Computed values

rev-vdW-DF2 run on H/Si(100)-(2×1) at 1 ML coverage (one H on each dimerized Si), band of the C-C stretch of CH bonded to two C (mixed with the bend of CH bonded to two C; the highest in wavenumber of 3 such; one mode per cell) at the reacting site after the step Si-H* + CoCp2 → Si-C5H5* + CoH(C5H5), 1.2 nm² cell (remark: the product may have lower forms) finished: harmonic wavenumber = 1538 cm^-1
RPBE at r2SCAN's lattice run on hexagonal gallium mononitride, pair made of B replacing Ga and a Be interstitial, charge +2, Cs symmetry, local vibrational mode: the 3rd highest of 13 finished: harmonic wavenumber = 834 cm^-1
rev-vdW-DF2 run on uncovered (110) face of molybdenum, band of the rock of CH2 bonded to two Mo and N (mixed with the twist of CH2 bonded to two Mo and N; one mode per cell) at the reacting site after the step NMe2* → MeN=CH2* + H* (earlier: NMe2 is adsorbed alone), 1.1 nm² cell (remark: such values missed their lab check in r2SCAN+rVV10; the product may have lower forms) finished: harmonic wavenumber = 585 cm^-1
PBEsol run on a-HfO2 terminated by OH at an areal density of 6.7 nm⁻², band of the bend of OH bonded to two Hf (the 2nd highest in wavenumber of 6 such; one mode per cell) at the reacting site before the step O-H* + O-HfCl3* → (O)2HfCl2* + HCl (earlier: HfCl4 binds at O-H and loses Cl as HCl), 1.2 nm² cell (remark: such values missed their lab check in r2SCAN+rVV10; one small patch, and a learned potential made the glass) finished: harmonic wavenumber = 958 cm^-1
PBEsol at r2SCAN's lattice run on theta-Al2O3 (C2/m), Ga on Al's site next to interstitial H, charge +1, C1 symmetry, local vibrational mode: the 3rd highest of 3, a bend or wag of H across its bonds to O and O finished: harmonic wavenumber for a supercell of 100 lattice sites with single-k-point sampling = 1413 cm^-1
PBEsol run on a-InGaZnO4 terminated by OH at an areal density of 6.9 nm⁻², band of the antisymmetric Mo-O stretch of O bonded to Ga and Mo (mixed with the Ga-O stretch of O bonded to Ga and Mo; one mode per cell) at the reacting site after the step O-H* + O-MoO2Cl* → (O)2MoO2* + HCl (earlier: MoO2Cl2 binds at O-H and loses Cl as HCl), 1.2 nm² cell (remark: such values missed their lab check in r2SCAN+rVV10; one small patch, and a learned potential made the glass; the product may have lower forms) finished: harmonic wavenumber = 744 cm^-1
RPBE run on diamond-cubic germanium, pair made of an In substitutional and a Li interstitial, at the measured lattice, charge 0, C3v symmetry, local vibrational mode: the highest of 2, mainly a stretch of In-Li finished: harmonic wavenumber for a supercell of 64 lattice sites with single-k-point sampling = 384 cm^-1
RPBE at r2SCAN's lattice run on A-lanthanum sesquioxide, pair made of Al replacing La and Hf replacing La, charge +1, C1 but nearly Cs symmetry, local vibrational mode: the 2nd highest of 5, mainly a stretch of O-Al (remark: its lab check passed, but had no case like this) finished: harmonic wavenumber = 671 cm^-1
rev-vdW-DF2 run on α-cristobalite SiO2(101) with 4.9 single silanols per nm², band of the symmetric C-H stretch of CH3 bonded to Ga (2 modes per cell) at the reacting site after the step Hf-O-H* + GaMe3 → Hf-O-GaMe2* + CH4 (earlier: HfCl4 binds at O-H and loses Cl as HCl, then H2O replaces the grafted group's Cl with OH, releasing HCl (three times)), 1.6 nm² cell (remark: such values missed their lab check in r2SCAN+rVV10; the product may have lower forms) finished: mean harmonic wavenumber weighted by IR intensity = 2945 cm^-1
RPBE at r2SCAN's lattice run on wurtzite aluminium nitride (#186), pair made of B replacing Al and Sc replacing Al, charge 0, C1 symmetry, local vibrational mode: the 2nd highest of 2, mostly of atoms other than the defect's B, in a phonon gap (remark: its lab check passed, but had no case like this) finished: harmonic wavenumber = 595 cm^-1
r²SCAN run on wurtzite ZnO (P63mc), Ag on Zn's site next to Si on Zn's site, charge +1, C1 symmetry, local vibrational mode: the 4th highest of 5, mostly of atoms other than the defect's Si (remark: its lab check passed, but had no case like this) finished: harmonic wavenumber = 779 cm^-1, harmonic frequency with the defect's ²⁸Si replaced by ³⁰Si = 778 cm^-1
PBEsol run on 2H-moly disulfide (#194), pair made of Se replacing S and a H interstitial, 2H polytype, at the measured lattice, charge 0, C1 symmetry, local vibrational mode: the 3rd highest of 3, a bend or wag of H across its bond to S finished: harmonic wavenumber = 447 cm^-1